| compound | space group | case | functional | remark | ¹⁷O principal hyperfine coupling constant (smallest in magnitude) [MHz] | ¹⁷O principal hyperfine coupling constant (middle by magnitude) [MHz] | oxygen-17 hyperfine interaction tensor eigenvalue farthest from zero [MHz] | core contribution to the ¹⁷O Fermi contact term [MHz] |
|---|---|---|---|---|---|---|---|---|
| monoclinic ZrO2 | P21/c | N on O's site next to Y on Zr's site, charge -1, spin 1/2, on the O site with 4 Zr at a mean 2.21 Å, about C1 symmetry, nucleus: O with 3 Zr at 2.14 to 2.21 Å and 1 Y at 2.25 Å, 2.75 Å from the atom with the most spin | DFT-HSE06 | this charge is never the stable one | -2.48 | -2.69 | -14.7 | 3.05 |
| zincite (zinc oxide) | - | Ag_Zn-H_i pair, charge +1, spin 1/2, about Cs symmetry, nucleus: O with 4 Zn at 1.99 to 2.00 Å, 2.99 Å from the atom with the most spin | DFT-HSE06 | sensitive to the k-mesh | -1.98 | -2.07 | -7.19 | 1.23 |
| ferroelectric orthorhombic hafnium oxide | - | La_Hf, charge +1, spin 1, about C1 symmetry, nucleus: O with 1 O at 2.08 Å and 4 Hf at 2.20 to 2.30 Å, 6.36 Å from the atom with the most spin | DFT-HSE06 | a lower, rearranged state exists; the defect's images may have set the spin's place; the electron may be partly the host's own | -2.84 | -3.03 | -98.0 | 27.1 |
| β-gallium oxide | - | Mg_Ga-Zn_Ga pair, charge 0, spin 1, on the Ga site with 4 O at a mean 1.84 Å and the Ga site with 6 O at a mean 2.00 Å, about C1 symmetry, nucleus: O with 2 Ga at 1.90 to 2.06 Å and 1 Zn at 2.01 Å, 3.15 Å from the atom with the most spin | DFT-HSE06 | the ground state is unsure | 23.9 | 24.1 | -147 | 49.0 |
| HfZrO4 | Pc | La on Zr's site next to interstitial H, polar orthorhombic phase, Hf and Zr in alternate (001) planes, charge +1, spin 1/2, about C1 symmetry, nucleus: O with 1 Zr at 2.13 Å, 2 Hf at 2.15 to 2.24 Å and 1 La at 2.46 Å, 4.68 Å from the atom with the most spin | DFT-HSE06 | a lower, rearranged state exists | -0.78 | -0.79 | -8.88 | 2.24 |
| α-Al2O3 | R-3c | Ga on Al's site next to Y on Al's site, charge -1, spin 1/2, about C1 symmetry, nucleus: O with 3 Al at 1.82 to 2.01 Å, 2.27 Å from the atom with the most spin | DFT-HSE06 | this charge is never the stable one | -70.2 | -70.4 | -96.0 | 5.73 |